DFT results

| compound | symmetry | case | functional | remark | result |
|---|---|---|---|---|---|
| ZnS | F-43m | stretched along [100], otherwise unconstrained | DFT-r2SCAN | past the first instability in r2SCAN | transverse strain along [010] at 32.5% tensile strain -7.4 %; transverse strain along [010] at 35% tensile strain -7.6 %; transverse strain along [010] at 37.5% tensile strain -7.8 %; transverse strain along [010] at 40% tensile strain -7.9 %; transverse strain along [010] at 42.5% tensile strain -8.0 %; transverse strain along [010] at 45% tensile strain -8.1 % |
| BAs | F-43m | in tension along [221], other stresses relaxed | DFT-r2SCAN | - | transverse strain along [1-10] at 1% tensile strain 0.0 %; transverse strain along [1-10] at 2.5% tensile strain -0.1 %; transverse strain along [1-10] at 5% tensile strain -0.2 %; transverse strain along [1-10] at 7.5% tensile strain -0.2 %; transverse strain along [1-10] at 10% tensile strain -0.3 %; transverse strain along [1-10] at 12.5% tensile strain -0.3 % |